Calculated properties

Within DFT (LDA), Ca2AuO2Br (R-3m, No. 166) (-3% (0001) biaxial strain) is found to have an energy relative to the unstrained structure of 14.89 meV/atom and a mean in-plane normal stress in the tension-positive convention of -4.389 GPa.

Within DFT-r2SCAN, Na2CaSnSTe3 (Cm, No. 8) (+3% (100) biaxial strain) is found to have an ε⊥ (normal to the (100) plane) of -3.055 %.

ZrMo2O8 (Pmn21, No. 31) (under uniaxial strain of -2% in the [001] direction) was studied in DFT-r2SCAN, where its frequency of the lowest Γ-point optical mode (negative values denote imaginary frequencies) equals 27.55 cm-1, its direction-averaged optical dielectric constant equals 3.476 and its long-wavelength index of refraction (isotropic average) equals 1.864.

Ti2W2C3 (I4/mmm, No. 139) was studied in DFT-PBEsol, where its mean density of states in a window of roughly ±0.2 eV centred on EF equals 0.496 states/eV per atom, its polycrystalline shear modulus in the Voigt-Reuss-Hill approximation equals 163.3 GPa, its isotropic Young's modulus in the Voigt–Reuss–Hill (VRH) scheme equals 409.9 GPa, its elastic modulus C11 equals 630.9 GPa, its elastic modulus C12 equals 149.2 GPa and its elastic modulus C13 equals 121.4 GPa.

Within DFT (LDA), Ga3As2Sb (P3m1, No. 156) is found to have an E_form of -0.23 eV per atom.

MgZn2S2Te (Imm2) (-1.6% uniaxial strain along [100]) was studied in PET-OMAD-S (machine-learned potential), where its κl,avg (300 K) equals 8.585 W/(m K) and its lattice thermal conductivity (κxx + κyy + κzz)/3 at 300 K with one isotope per element equals 8.928 W/(m K).

Within MACE-MPA-0 (machine-learned potential), HfSn3Zr4C2 (Fmmm, No. 69) is found to have a bulk modulus of 96 GPa.

TlCu2Bi (Pmmn) was studied in HSEsol, where its calculated energy gap equals 0.00 eV.

Within rVV10, LuSbI6 (C2) is found to have a bulk modulus of 14 GPa.

Within MACE-MPA-0 (machine-learned potential), SrPtGa3 (I4mm) (at 5 GPa) is found to have a frequency of the lowest Γ-point optical mode (negative values denote imaginary frequencies) of 77.66 cm-1.

ordered ZnS0.8Te0.2 (I-4, No. 82) was studied in DFT-PBEsol, where its long-wavelength index of refraction (isotropic average) equals 2.603.

SrAuF5 (P-1, No. 2) was studied in SevenNet-0 (machine-learned potential), where its frequency of the lowest Γ-point optical mode (negative values denote imaginary frequencies) equals 46.38 cm-1.

Cd3Hg2Te5 (I-4m2) was studied in DFT-HSE06, where its calculated minimum direct band gap equals 0.802 eV.

Within r²SCAN-L, ordered Sc0.6In0.2Ga0.2N (Imm2, No. 44) is found to have a calculated energy gap of 1.38 eV.

Within DFT-PBEsol, Nb5Ni (Cmmm) is found to have a mean density of states in a window of roughly ±0.2 eV centred on EF of 0.981 states/eV per atom.

Within DFT-r2SCAN, ordered In0.2Al0.8P0.4Sb0.6 (R3m, No. 160) (at 4 GPa) (remark: doubtful: two programs disagree under PBEsol) is found to have a c of 50.90 Å.

FePt3B2 (Fmm2, No. 42) was studied in AM05, where its mean density of states in a window of roughly ±0.2 eV centred on EF equals 0.746 states/eV per atom, its near-EF spin polarization equals -47.70 % and its maximum site-projected spin moment equals 2.521 μB.

VSeBr (P21/m) (at 4 GPa) was studied in HISS, where its maximum site-projected spin moment equals 2.083 μB.

HfTi2Al4 (I4/mmm) was studied in DFT-HSE06, where its elastic modulus C33 equals 211.5 GPa, its elastic modulus C44 equals 70.53 GPa, its νH equals 0.239, its polycrystalline longitudinal sound velocity equals 6.459 km s⁻¹, its speed of sound (shear waves, polycrystal) equals 3.781 km s⁻¹ and its θD from the mean sound velocity equals 485.9 K.

Zr2Bi (I4/mmm, No. 139) (cell parameters taken from Ti2Bi) was studied in DFT-r2SCAN (remark: without LO-TO splitting), where its top zone-centre optical mode equals 263 cm-1.

Within GAM, Ba4MgTe5 (R-3m, No. 166) (remark: doubtful) is found to have an electron effective mass of 0.28 m0.

Within DFT-r2SCAN, La5Te (P4/mmm) (on the lattice of Y5Te) is found to have a ρ0λ along c of 19.68 10⁻¹⁶ Ω m².

ordered Mg0.5Cd0.5S0.5Se0.5 (P3m1, No. 156) was studied in WC, where its calculated minimum direct band gap equals 1.294 eV.

Within PET-OMAD-S+D3(BJ) (machine-learned potential), Y2H2TeSe3 (Pm, No. 6) is found to have a volume of 23.1 Å³/atom.

Within DFT-r2SCAN, Na2CaSnCl6 (R3, No. 146) (remark: without LO-TO splitting) is found to have a top zone-centre optical mode of 232 cm-1.

W3MoS8 (P-6m2) was studied in rVV10, where its frequency of the lowest Γ-point optical mode (negative values denote imaginary frequencies) equals 16.81 cm-1.

W2TiCr3 (Amm2, No. 38) was studied in DFT (LDA), where its mean density of states in a window of roughly ±0.2 eV centred on EF equals 0.551 states/eV per atom.

In4Al4NAs7 (R3m, No. 160) was studied in PET-MAD-S 1.6 (machine-learned potential), where its frequency of the lowest Γ-point optical mode (negative values denote imaginary frequencies) equals 26.56 cm-1.

Within revM06, KNa2POS3 (Cm) (+4.5% biaxial strain in the (001) plane) is found to have a calculated energy gap of 5.82 eV.

Within GW (G₀W₀@r²SCAN), Ga2PN (Pmc21, No. 26) is found to have a calculated energy gap of 1.15 eV.

CaMg3Bi2N6 (P1, No. 1) was studied in r²SCANh+SOC, where its volume equals 15.2 Å³/atom.

AcCuSeO6 (P312, No. 149) was studied in SevenNet-l3i5+D3(BJ) (machine-learned potential), where its elastic modulus C44 equals 55.78 GPa, its νH equals 0.357, its polycrystalline longitudinal sound velocity equals 5.418 km s⁻¹, its speed of sound (shear waves, polycrystal) equals 2.557 km s⁻¹ and its θD from the mean sound velocity equals 366.9 K.